Simulation summary

crystal & symmetry & theory & mean atomic volume [A^3/atom] \\
\hline
cobalt tin boride Co6Sn2B & Fm-3m, no. 225 & r2SCAN & 11.8 \\
strontium aluminum antimonide Sr5Al2Sb6 & Pnma, no. 62 & r2SCAN+rVV10 & 32.4 \\